Calculated properties

B4N2PAs in R3m was studied in r²SCAN+SOC (remark: doubtful: it includes the strain energy of another functional's geometry), where its ΔEf equals -0.16 eV/atom.
monoclinic TiZrCa2O6 in #12 was studied in GGA-PBEsol, where its conduction-band effective mass equals 0.80 mₑ.
Within vdW-DF3-opt2, hexagonal AuLiBa2As2 in #187 (+2% equibiaxial strain in (10-10), other strain components zero) is found to have a density of states within about 0.2 eV of the Fermi energy of 0.028 states/eV per atom.
Within r²SCAN, monoclinic SnCdCu2S2Se2 in #5 (+1.5% equibiaxial strain in (001), other strain components zero) is found to have a softest optical mode frequency at q = 0 (negative if unstable) of 56.34 1/cm.
orthorhombic BaSI in #71 was studied in PBEsol+D3, where its orientationally averaged effective hole mass (harmonic average) equals 3.014 mₑ.
Within MACE-MPA-0 (machine-learned potential), monoclinic Nb2Se5 in #15 (remark: without LO-TO splitting) is found to have a highest optical phonon frequency at Γ of 248 1/cm.
rhombohedral Ga3RuMg2 in #166 was studied in GGA-PBEsol, where its elastic stiffness constant C33 equals 243.6 GPa, its elastic stiffness constant C44 equals 74.81 GPa, its unscreened plasma energy averaged over polarisation directions equals 4.327 eV, its intraband plasma energy for polarisation parallel to the basal plane equals 4.509 eV, its c-axis unscreened plasma energy equals 3.939 eV and its orientationally averaged ρλ figure of merit equals 15.90 10⁻¹⁶ Ω m².
tetragonal Al3IrCo2 in #123 was studied in LDA, where its volume equals 11.7 Å³ per atom.
tetragonal PtRu in #129 was studied in HSE12, where its volume equals 14.1 Å³ per atom.
Within PET-MAD-S 1.6+D3(BJ) (machine-learned potential), orthorhombic CdMg3O4 in #47 (uniaxially strained by +1.5% along [100]) is found to have a strain energy of 1.792 meV per atom and a σ_uniaxial (tensile > 0) of 3.718 GPa.
orthorhombic Au8Pd2CaSr in #44 was studied in GGA-PBEsol, where its bulk modulus equals 122 GPa.
tetragonal ZnSrGeS4 in #82 was studied in DD-RSH-CAM, where its theoretical VBM–CBM gap equals 4.04 eV. In the lab, ZnSrGeS4 (orthorhombic, Fdd2) shows a band gap of 3.63 eV.
Within GGA-PBEsol, tetragonal OsSc2Mg3 in #123 (remark: without LO-TO splitting) is found to have a highest optical phonon frequency at Γ of 303 1/cm.
tetragonal NiPtIr2 in #119 was studied in GGA-PBEsol, where its softest optical mode frequency at q = 0 (negative if unstable) equals 142.6 1/cm.
orthorhombic NbTaGe in #69 (uniaxially strained by +2% along [001]) was studied in r²SCAN+D3(BJ)+SOC, where its volume equals 16.8 Å³ per atom.
Within GGA-PBEsol, tetragonal ZnMg2N2 in #139 is found to have a theoretical VBM–CBM gap of 0.37 eV.